Calculated properties

Crystal & Space group & Theory & Shear elastic modulus [GPa] & Young's modulus of elasticity [GPa] \\
\hline
CaSc$_{4}$O$_{6}$ & Cmcm & r²SCAN & 83 & 213 \\
CuCdAlTe$_{3}$ & C222$_{1}$ & r2SCAN+rVV10 & 21 & 55 \\
Sc5As3 & Pnma & r2SCAN+rVV10 & 52 & 131 \\
BiTeO4 & Cc & r²SCAN & 40 & 103 \\
molybdenum triboride & R-3m & r²SCAN & 234 & 548 \\
AgMg$_{2}$InSe$_{4}$ & Pmn2$_{1}$ & r²SCAN & 15 & 41 \\
TbNb$_{2}$N$_{4}$ & Cmcm & r²SCAN & 155 & 387 \\
Ti$_{3}$AlN & Cmcm & r²SCAN & 110 & 268 \\